DFT results

Task: estimate the LAK + defect scattering theory result for a substitutional magnesium atom (Mg$_{Ru}$) in ruthenium metal in P6$_3$/mmc.
Answer: isotropic average of the dilute-limit defect resistivity per at.% 6.72 μΩ cm per at.%

Q: What does DFT (r2SCAN) give for wurtzite AlN with Zn on 4.17% of the cation sites and O on 4.17% of the anion sites (stress-free, one quasi-random Al46Zn2N46O2 cell, single domain) (remark: not checked against measurements)?
A: The stiffness tensor element c$_{11}$ is 393 GPa, the stiffness tensor element c$_{12}$ is 135 GPa, the stiffness tensor element c$_{13}$ is 105 GPa, the stiffness tensor element c$_{33}$ is 377 GPa and the stiffness tensor element c$_{44}$ is 118 GPa.

Q: What does rev-vdW-DF2 give for AlH$_2$F* → AlH$_2$* + F* on the Al-terminated Al$_3$Ta(110) surface (remark: this method puts whole depositions too far uphill)?
A: The Δ$_r$E for separately adsorbed species is 0.64 eV.

Task: estimate the HISS + transition-state theory with r2SCAN prefactors result for V_O in a-Ga-Zn-O (Ga:Zn = 1:1) (162-atom supercell, sample 4) (remark: a learned potential made the glass; not checked against measurements; corrected for the glass's own relaxation).
Answer: log10 of the effective defect diffusivity in cm²/s at 100 °C, Fermi level at the conduction band minimum, including trapping at charge 0 -40.7, log10 of the effective defect diffusivity in cm²/s at 200 °C, Fermi level at the conduction band minimum, including trapping at charge 0 -31.9, log10 of the effective defect diffusivity in cm²/s at 300 °C, Fermi level at the conduction band minimum, including trapping at charge 0 -26.1 and log10 of the effective defect diffusivity in cm²/s at 400 °C, Fermi level at the conduction band minimum, including trapping at charge 0 -22.0

Task: estimate the hybrid DFT (HSE06) result for the fluorine interstitial (F$_{i}$) in monoclinic zirconium oxide in P2$_1$/c (spin-polarized, total moment 2 μB at charge state +1 and 1 μB at charge state 0, not the lowest-energy structure but a metastable one at charge state +1) (remark: the same atoms are lower as another defect; such values missed their lab check).
Answer: PL FWHM (0 K, electron capture, initial charge +1) 0.58 eV

Task: estimate the DFT (PBEsol) result for Al-doped rutile TiO$_2$ with 2 Al replacing Ti and 1 O vacancy per 16 formula units (lowest arrangement found, (101) film strained 50% of the way to the lattice of IrO2, space group P1, the ideal rutile cell's axes, single domain at 0 K and fixed strain) (remark: the same calculation in r2SCAN+rVV10 missed its lab check; the rutile cell can't hold a distortion that may lower it; functionals give different space groups; for one orientation of the dopants; seems to include a switch that may be irreversible; the cell is polar, so this may be a frozen ferroelectric's response; undoped rutile TiO2 comes out much too soft).
Answer: effective out-of-plane k value over ±1 MV/cm 232, induced polarization along the film normal at E = 1 MV/cm (stiffer bias polarity) 11.60 μC cm⁻² and out-of-plane W$_{st}$ at 1 MV/cm (stiffer field polarity) 4.78 J/cm³

Q: What does B3LYP-D4/C-PCM with no outer waters give for [SnCl$_5$(H$_2$O)]⁻(aq) (octahedral, spin multiplicity 1)?
A: The highest harmonic vibrational frequency is 3787 1/cm.

Task: estimate the binary-encounter-Bethe (BEB) theory on Hartree-Fock orbitals with an ωB97M-V threshold result for gaseous Ta(NtBu)(OH) (name: (tert-butylimido)(hydroxo)tantalum) (remark: not checked against measurements; Hartree-Fock's electronic state may differ from DFT's; spin-contaminated).
Answer: Maxwell-averaged electron ionisation rate coefficient ⟨σv⟩ at T$_e$ = 2 eV 1.5e-15 m³/s, Maxwell-averaged electron ionisation rate coefficient ⟨σv⟩ at T$_e$ = 3 eV 7.5e-15 m³/s, Maxwell-averaged electron ionisation rate coefficient ⟨σv⟩ at T$_e$ = 5 eV 3.5e-14 m³/s and Maxwell-averaged electron ionisation rate coefficient ⟨σv⟩ at T$_e$ = 10 eV 1.5e-13 m³/s

Q: What does ωB97X-D3(BJ) give for gaseous TiF3(NH3)⁺ (singlet, cation of: amminetrifluorotitanium)?
A: The distance between the central Ti atom and a coordinating F atom is 1.712 Å, the r(Ti-N) is 2.111 Å, the F-Ti-F bond angle is 115 degrees, the F-Ti-N bond angle (min.) is 103 degrees and the maximum F–Ti–N valence angle is 104 degrees.

Task: estimate the LAK on r2SCAN geometries result for the F-43m InAs host with sulfur incorporated at 1.56% of the arsenic lattice positions (2.8×10²⁰ cm⁻³) (periodic dopant array, charge state q = 0, cell fixed to the undoped r2SCAN+rVV10 lattice, no SOC) (remark: not checked against measurements; the sampled k-points may miss some valleys).
Answer: Fermi energy measured from the bottom of the conduction band 1.080 eV

Q: What does DFT (r2SCAN) give for an O atom (bonded to 1 In, 1 Ga and 1 Zn; 3.28 Å from the defect) at an O vacancy holding two H (charge +2; as one H on metal and a hydroxyl; the missing O was bonded to 3 In and 1 Ga; nearest metals Ga at 1.9 Å, In at 2.3 Å, In at 2.4 Å, In at 2.6 Å and In at 3.5 Å) in underdense amorphous InGaZnO$_4$ of density 5.53 g/cm³ (remark: not checked against measurements; a learned potential made the glass; includes a lasting rearrangement of the glass; without the cell's charged background, about 0.2 eV higher per unit of positive charge; with the core hole its sign may differ)?
A: The O 1s binding energy shift in the initial-state approximation, relative to the O mean in the pristine film is -0.15 eV and the O 1s binding energy shift in the initial-state approximation, relative to the same atom without the defect is 0.05 eV.

Task: estimate the LAK on r2SCAN geometries result for an O atom (bonded to 2 In and 1 Ga; 3.74 Å from the defect) at an O vacancy holding one H (charge +1; as H on metal; the missing O was bonded to 3 In and 1 Zn; nearest metals In at 2.1 Å, In at 2.3 Å, Zn at 2.4 Å, In at 2.7 Å and Zn at 3.1 Å) in amorphous In-Ga-Zn-O (In:Ga:Zn = 4:2:3) (remark: such values missed their lab check; a learned potential made the glass).
Answer: NQCC C_Q for ¹⁷O 4.74 MHz

Q: What does TASK give for O vacancy near the amorphous SiO$_2$/amorphous InGaZnO$_4$ interface (model 2) (interface 2, depth 3.4 Å into a-InGaZnO$_4$, CN(Ga) = 1, CN(In) = 1, CN(Zn) = 1) (remark: one site in one model; a metastable level in HSE06; the glass itself may hold the carrier; includes a wider rearrangement of the stack; a lower structure may be missing; the same calculation in HSE06 missed its lab check)?
A: The (+2/+1) charge transition level above the VBM of amorphous InGaZnO$_4$ is 1.49 eV.

Task: estimate the transition-state theory on rev-vdW-DF2//r2SCAN+rVV10 result for the reaction [C5H7O2]* + Ru(tmm)(CO)3 → [C5H7O2]Ru(tmm)(CO)2* + CO (Ru(tmm)(CO)3 = tricarbonyl(trimethylenemethane)ruthenium) at a full inhibitor layer of acetylacetone (enol) (bound by Hacac → C5H7O2* + ½ H2; 3.3 per nm²), less one molecule per cell, on bare (110) face of molybdenum (surface cell area 1.54 nm², p = 10 Pa) (remark: not checked against measurements; from a constrained structure, not a true saddle; the constraint may raise the top; with estimated vibrations).
Answer: log10 of the surface reaction rate constant relative to the adsorbed state, k in s⁻¹, T = 250 °C 0.4

Task: estimate the hybrid DFT (HSE06) result for a complex of silicon on the carbon site and a carbon-site vacancy (Si$_{C}$–V$_{C}$) in 4H-silicon carbide (4H polytype, charge -1, spin 1/2, on the quasi-cubic site of C and the quasi-cubic site of C, about C1 symmetry, nucleus: Si with 4 Si at 2.17 to 2.22 Å, part of the defect, 3.35 Å from the atom with the most spin).
Answer: integrated spin magnetization in the atom's Voronoi volume 0.005 electrons, p-orbital spin population in the atom's PAW sphere -0.003 electrons and d contribution to the site's PAW-sphere spin magnetisation 0.001 electrons

Task: estimate the r2SCAN+rVV10 in VASP result for SiCl$_4$ on bare silicon(111), (2×2) with adatoms and rest atoms (0.65 intact molecules per nm²) (remark: this method missed its lab check; at best metastable, as a reacted form is lower in r2SCAN+rVV10).
Answer: adsorption energy, defined as E(adsorbate/surface) − E(surface) − E(free adsorbate) -0.50 eV

Q: What does r2SCAN+rVV10 give for the band of the O-H stretch of hydrogen-bonded OH bonded to Si (the higher in wavenumber of 2 such; one mode per cell) at the reacting site after the step O-H* + SiMe2(NMe2)2 → O-SiMe2(NMe2)* + HNMe2 on α-cristobalite SiO$_2$(101) surface with 4.9 single silanol groups per nm² (supercell cross-section 1.6 nm²) (remark: the product may have lower forms)?
A: The d$_{avg}$ of the bonds involved in the stretching mode is 0.976 Å, the bond-parallel Cartesian force constant k$_∥$ between the two bonded atoms is 44.0 eV/Å² and the hydrogen-bonded H···O separation is 2.07 Å.

Q: What does a collision-limit estimate on r2SCAN-D4//PBE0-D3(BJ) give for the gas-phase reaction MoBr5 → MoBr4 + Br (remark: not checked against measurements)?
A: The log10(k∞,max/s⁻¹) at 200 °C is 0.7, the log10(k∞,max/s⁻¹) at 300 °C is 3.3 and the log10(k∞,max/s⁻¹) at 400 °C is 5.1.

Task: estimate the r2SCAN+rVV10 result for the reaction MoOCl3* + H2 → MoHCl3(OH)* on AlN(0001) with θ(NH$_2$) = 0.75 and θ(NH$_3$) = 0.25 on top-layer Al, holding the chemisorbed fragment from N-H* + MoOCl$_4$ → N-MoOCl$_3$* + HCl (simulation cell cross-section 1.00 nm²) (remark: not checked against measurements; the polar slab has an unscreened field; the precursor's own reaction is doubtful; the reference surface relaxed to a lower form).
Answer: activation energy E$_a$ referenced to the adsorbed state 2.00 eV, transition-state energy referenced to the reactants at infinite separation 1.93 eV and final-state energy with products adsorbed, relative to reactants at infinite separation 0.58 eV

Q: What does DFT (r2SCAN) give for a free-standing 0.55 nm thick (100) film of IrSi in Pnma (6 atomic layers, both faces Si-terminated and cut 1.00 Å above the next Ir layer, 300 K, current along [010]) (remark: not checked against measurements)?
A: The ballistic conductance normalised to width is 3.50 G₀/nm, the ballistic conductance per unit cross-sectional area is 0.488 ×10¹⁵ S/m², the (G$_{bal}$/A)/(G$_{bal}$/A)_bulk is 0.717 and the σ/σ$_{bulk}$ in the constant relaxation time approximation with τ = τ$_{bulk}$ is 0.425.

Task: estimate the rev-vdW-DF2 result for the band of the antisymmetric Hf-Cl stretch of Cl bonded to Hf (2 modes per cell) at the reacting site after the step Ge-H* + HfCl4 → Ge-HfCl3* + HCl on H-terminated Ge(100)-(2×1) (one H per dimer atom) (supercell cross-section 1.3 nm²) (remark: the product may have lower forms).
Answer: d$_{avg}$ of the bonds involved in the stretching mode 2.312 Å

Q: What does HSE06 on r2SCAN+rVV10 geometries give for Al$_{0.67}$Sc$_{0.33}$N with 16.7% cation-site B doping in the layered-hexagonal (h-BN-type) phase, layers held planar (-3% biaxial strain relative to the wurtzite phase's (0001) plane, one Al$_{24}$Sc$_{16}$B$_8$N$_{48}$ SQS cell) (remark: not checked against measurements)?
A: The valence-band edge referenced to that of the wurtzite film, with anion-site alignment is -0.06 eV and the conduction band offset (this phase's CBM minus the wurtzite film's, aligned on the anions) is 0.05 eV.

Task: estimate the hybrid DFT (HSE06) result for a vacancy of O next to interstitial H in HfSiO4 in I41/amd (charge 0, spin 1/2, about Cs symmetry, nucleus: Si with 4 O at 1.62 to 1.63 Å, 3.6 Å from the atom with the most spin) (remark: this charge is never the stable one; the isotropic part lacks core polarization).
Answer: eigenvalue of A(²⁹Si) closest to zero -47.4 MHz, ²⁹Si principal hyperfine coupling constant (intermediate in magnitude) -47.6 MHz and ²⁹Si principal hyperfine coupling constant of largest magnitude -50.6 MHz

Task: estimate the HSE06-D3(BJ)//r2SCAN+rVV10 result for the reaction N-HfCl3* + NH3 → N-HfCl2(NH2)* + HCl (co-reactant's ligand exchange; following N-H* + HfCl4 → N-HfCl3* + HCl; the grafted Hf is bonded to one N and three NH2 of the surface) on β-Si3N4(0001) with 6.0 NH2 and 6.0 NH per nm² (1.50 nm² cell) (remark: not checked against measurements).
Answer: adsorption energy before reaction (negative if bound) -0.55 eV, ΔE$_{rxn}$ from the separated reactants to the separated products 1.24 eV, pre-desorption reaction energy, from separated reactants to adsorbed products 0.68 eV and desorption energy of the gaseous product 0.56 eV